First-principles data

compound	symmetry	theory	surface oxygen vacancy formation energy [eV]
ScMoO4	Pbcn	r2SCAN	4.49
Ti2SnO6	P-31m	r2SCAN	2.78